DFT results

C4H14Br2CoN2O6 (space group P2_1/c) by HSE06 hybrid DFT (remark: doubtful) -> m_h* (harmonic average over directions) 2.692 mₑ
Sr2ZrPbO6 (space group P21/c) by DFT (PBEsol) (remark: doubtful) -> m_h* (harmonic average over directions) 1.203 mₑ
C4H4N8O2 (space group P2_1/c), +1.2% [001] uniaxial strain by HSE06+D3 (remark: doubtful) -> m_h* (harmonic average over directions) 3.779 mₑ
hexagonal yttrium sesquioxide (space group P-3m1) by TM -> m_h* (harmonic average over directions) 0.905 mₑ
C16H30Si2 (space group P-1) by rVV10 -> m_h* (harmonic average over directions) 2.876 mₑ
KTaO3 (space group Pm-3m), +2% biaxial strain in the (110) plane, other dimensions held by r2SCAN meta-GGA (remark: doubtful) -> m_h* (harmonic average over directions) 1.520 mₑ
C14H8S6 (space group P2_1/c), under an applied pressure of 2 GPa by r²SCAN+D4 -> m_h* (harmonic average over directions) 1.847 mₑ
C10H14MgN4O8 (space group P-1), under an applied pressure of 1 GPa by DFT-LDA (remark: doubtful) -> m_h* (harmonic average over directions) 7.131 mₑ
MgAg2SiTeSe3 (space group Cm) by WC -> m_h* (harmonic average over directions) 0.629 mₑ
15R-zinc monosulfide (space group R3m), +4.5% biaxial strain in (0001), no Poisson relaxation by TPSS -> m_h* (harmonic average over directions) 0.407 mₑ [expt.: unstrained ZnS (phase not stated): hole mass = 0.59 m_e]
SrPbZr3O8 (space group Cm) by DFT-LDA (remark: doubtful) -> m_h* (harmonic average over directions) 1.338 mₑ
Li2ZnBr2I2 (space group P1) by r2SCAN meta-GGA -> m_h* (harmonic average over directions) 1.204 mₑ, polycrystalline shear modulus in the Voigt-Reuss-Hill approximation 6.60 GPa, Hill-averaged Young's modulus 17.08 GPa, Poisson's ratio (Voigt–Reuss–Hill average) 0.293, polycrystalline P-wave velocity 2.457 km s⁻¹
3R-LaCuO2, +1.6% biaxial strain in (10-10), no Poisson relaxation by DFT (PBEsol) (remark: doubtful) -> m_h* (harmonic average over directions) 2.014 mₑ
C2H9N4O4P (space group Cc), under an applied pressure of 2 GPa by HSE06+D3 (remark: doubtful) -> m_h* (harmonic average over directions) 5.715 mₑ
C2N2Te2 (space group P2_12_12_1) by HSE06+D3 (remark: doubtful) -> m_h* (harmonic average over directions) 3.046 mₑ
SrCdS2O8 (space group R-3) by DFT (PBEsol) (remark: doubtful) -> m_h* (harmonic average over directions) 3.050 mₑ
MgZn3SeTe3 (space group P3m1), on the lattice of MgCd3SeTe3 by r2SCAN meta-GGA -> m_h* (harmonic average over directions) 0.278 mₑ
Sr2AsI (space group R-3m) by r2SCAN meta-GGA -> m_h* (harmonic average over directions) 0.727 mₑ, polycrystalline shear modulus in the Voigt-Reuss-Hill approximation 18.47 GPa, Hill-averaged Young's modulus 45.72 GPa, c11 60.16 GPa, c12 16.53 GPa
trilead tetraoxide (space group Pbam), -1% biaxial strain parallel to (001) by DFT (PBEsol) -> m_h* (harmonic average over directions) 0.398 mₑ, strain energy per atom 0.921 meV atom⁻¹, average in-plane stress (σ_xx + σ_yy)/2 (tensile > 0) -0.908 GPa
thallium(I) hexafluoroantimonate (space group R-3), in the TlUF6 lattice by PBEsol+SOC -> m_h* (harmonic average over directions) 2.816 mₑ
Mg2PbZn2Te5 (space group I-4m2), in the Mg2CdZn2Te5 lattice by DFT (PBEsol) -> m_h* (harmonic average over directions) 0.762 mₑ
MgZn2SeTe2 (space group P3m1) by DFT (PBEsol) -> m_h* (harmonic average over directions) 0.243 mₑ
Zn5OTe4 (space group I-4) by DFT (PBEsol) -> m_h* (harmonic average over directions) 0.807 mₑ, median optical excitation energy 3.997 eV
K2NiF4-type dicalcium germanate, +1.5% biaxial strain in (001), no Poisson relaxation by TASK -> m_h* (harmonic average over directions) 1.387 mₑ